Simulation summary

Calculations on a Ni interstitial in 3C-silicon carbide (q = +1, S = 1/2, n_def = 1 × 10²⁰ cm⁻³, no scattering by free electrons or holes) with HSE06 (partly with r2SCAN force constants) + T-matrix and Boltzmann transport (remark: the same calculation in r2SCAN missed its lab check on dopants that give free carriers; the defect's scattering is probably a little low; leaves out scattering by the defect's spin or reorientation) yield an average phonon-defect relaxation rate 1/τ at 2 THz, force-constant change only of 0.27 ns⁻¹, an average phonon-defect relaxation rate 1/τ at 3 THz, force-constant change only of 1.8 ns⁻¹, an average phonon-defect relaxation rate 1/τ at 4 THz, force-constant change only of 9.5 ns⁻¹, an average phonon-defect relaxation rate 1/τ at 6 THz, force-constant change only of 120 ns⁻¹, an average phonon-defect relaxation rate 1/τ at 8 THz, force-constant change only of 82 ns⁻¹ and an average phonon-defect relaxation rate 1/τ at 12 THz, force-constant change only of 100 ns⁻¹.